- the reaction Al(N(CH3)2)3* → Al(N(CH3)2)2* + N(CH3)2* on Al-terminated θ-CuAl2(001) precovered with 2.2 dmap per nm², 1.83 nm² cell, dmap: 1-dimethylamino-2-propoxide: rev-vdW-DF2 (remark: this method missed its lab check on clean surfaces' barriers; the layer rearranges into a higher form than its reference, and a lower one may exist; the surface itself rearranges) energy barrier for the surface reaction from the adsorbed initial state 1.02 eV
- Ir(CH2CHCH2)3(a) → Ir(CH2CHCH2)2(CH2CHCH)(a) + H(a) on the Ir(211) surface with a preadsorbed hydrogen density of 5.5 atoms/nm², surface cell area 1.82 nm²: optB88-vdW//rev-vdW-DF2 (remark: the same calculation in rev-vdW-DF2 missed its lab check on clean surfaces' barriers; the barrier may be too high, as the path starts above the reactants' lowest state) energy barrier for the surface reaction from the adsorbed initial state 0.60 eV, TS energy shift, covered minus clean surface, gas-referenced 2.39 eV
- the reaction SiH(CH3)3* → SiH(CH3)2* + CH3* on Mo(110) precovered with 10.7 O per nm², 1.12 nm² cell: RPBE//rev-vdW-DF2 (remark: the layer has a lower arrangement that the search missed; a lower path, on which other bonds change too, may exist; further bonds break past the saddle) energy barrier for the surface reaction from the adsorbed initial state 2.33 eV, transition-state level on the energy profile, with the gas-phase reactant as zero 2.21 eV
- the reaction SiHCl3* → SiCl3* + H* on Ni-terminated δ-Ni2Si(100) (axes b < a < c) precovered with 5.7 Cl per nm², 1.05 nm² cell: rev-vdW-DF2 (remark: this method missed its lab check on clean surfaces' barriers) energy barrier for the surface reaction from the adsorbed initial state 0.19 eV, transition-state level on the energy profile, with the gas-phase reactant as zero -0.74 eV, TS energy shift, covered minus clean surface, gas-referenced 0.79 eV
- the reaction CH3CH2I* → CH2CH2I* + H* on Ru(0001) precovered with 2.9 CH2CHCH2 per nm², 1.02 nm² cell: rev-vdW-DF2 (remark: this method missed its lab check on clean surfaces' barriers) energy barrier for the surface reaction from the adsorbed initial state 0.93 eV
- reaction AlH(CH3)2* → AlH(CH3)* + CH3* on Al-terminated RuAl(100) precovered with 2.5 acac per nm², 1.61 nm² cell, acac: acetylacetonate: RPBE//rev-vdW-DF2 (remark: the layer rearranges into a higher form than its reference, and a lower one may exist) energy barrier for the surface reaction from the adsorbed initial state 1.08 eV, reverse activation barrier from the separately adsorbed products 1.77 eV, transition-state level on the energy profile, with the gas-phase reactant as zero 0.59 eV
- HF* dissociation to F* + H* on Si-terminated tetragonal MoSi2(112) at a preadsorbed F density of 16.9 nm⁻², surface cell area 1.24 nm²: rev-vdW-DF2 (remark: this method missed its lab check on clean surfaces' barriers; the surface itself rearranges; the layer has a lower arrangement that the search missed; the barrier may be too high, as the path starts above the reactants' lowest state; the layer rearranges into a higher form than its reference, and a lower one may exist; may include a further rebuilding of the surface) energy barrier for the surface reaction from the adsorbed initial state 1.13 eV
- reaction Rh(EtCp)(chd)* → Rh(cyclo[CH2CHCHCHCHCH])(EtCp)* + H* on Rh(111) precovered with 1.3 (EtCp) per nm², 1.57 nm² cell, chd: 1,3-cyclohexadiene: rev-vdW-DF2 (remark: this method missed its lab check on clean surfaces' barriers) energy barrier for the surface reaction from the adsorbed initial state 0.73 eV, TS energy shift, covered minus clean surface, gas-referenced 0.28 eV
- the reaction CH3CNHCH3* → CH3CNHCH2* + H* on Co/Si-terminated CoSi2(110): rev-vdW-DF2 (remark: this method missed its lab check) energy barrier for the surface reaction from the adsorbed initial state 0.92 eV
- Ti(CH3)_ads → Ti_ads + CH3_ads step on the Si/Ti-terminated Ti5Si3(0001) surface: r²SCAN+rVV10//rev-vdW-DF2 (remark: the same calculation in rev-vdW-DF2 missed its lab check; run without spin, with rev-vdW-DF2's change with spin added; the program warned about an electronic state) energy barrier for the surface reaction from the adsorbed initial state 0.76 eV
- *CH2N → *HCN + *H on NiAl(100) (Al-terminated): optB88-vdW//rev-vdW-DF2 (remark: the same calculation in rev-vdW-DF2 missed its lab check; the barrier may be too low, as DFT didn't follow the whole path) energy barrier for the surface reaction from the adsorbed initial state 0.67 eV
- reaction Ni(iPr-dad)2* → Ni(iPr-dad)* + iPr-dad* on Ni/Si-terminated NiSi(111) precovered with 2.6 H per nm², 1.54 nm² cell, iPr-dad: 1,4-diisopropyl-1,4-diazabutadiene: r²SCAN+rVV10//rev-vdW-DF2 (remark: the same calculation in rev-vdW-DF2 missed its lab check on clean surfaces' barriers; the layer rearranges into a higher form than its reference, and a lower one may exist; DFT didn't follow the whole path; the saddle is mainly another motion than the bond's breaking) energy barrier for the surface reaction from the adsorbed initial state 0.85 eV
- splitting of surface-bound SiH4 into surface-bound SiH3 and H on the Co/Si-terminated (100) face of CoSi already carrying 3.4 CO adsorbates per square nanometer, surface cell area 1.17 nm²: RPBE//rev-vdW-DF2 (remark: it may split as it lands) energy barrier for the surface reaction from the adsorbed initial state 0.23 eV
- surface reaction CHCHCCHC* → CHCHCCC* + H* over η2-CuAl(001) (Al/Cu termination, b < c < a setting): r²SCAN+rVV10//rev-vdW-DF2 (remark: the same calculation in rev-vdW-DF2 missed its lab check) energy barrier for the surface reaction from the adsorbed initial state 1.68 eV
- the reaction Al(N(CH3)2)3Cl* → Al(N(CH3)2)3* + Cl* on Al-terminated Ni2Al3(10-11): rev-vdW-DF2 (remark: this method missed its lab check) energy barrier for the surface reaction from the adsorbed initial state 0.85 eV
- the reaction Ti(CH3)Cl3* → TiCl3* + CH3* on Si-terminated C54-TiSi2(111) precovered with 10.3 Cl per nm², 1.36 nm² cell: RPBE//rev-vdW-DF2 (remark: the surface itself rearranges; the layer rearranges into a lower form than its reference; it may split as it lands; the layer has a lower arrangement that the search missed; counts from the reactant's rearranged layer; may include a further rebuilding of the surface; the reactant is unbound in this method, so this means little) energy barrier for the surface reaction from the adsorbed initial state 1.28 eV